Computed values

GGA-PBEsol gives Ti2W3Tc (space group No. 123) a calculated Eg of 0.0 eV.

r2SCAN meta-GGA gives MoAl12 (space group No. 204) a net magnetization of 0.0 μ_B/atom.

r²SCAN+rVV10 gives LaIrI (space group P-3m1) an atomic volume of 32 Å3/atom.

r2SCAN meta-GGA gives Re3B (space group No. 12) a formation energy per atom of -0.2 eV/atom.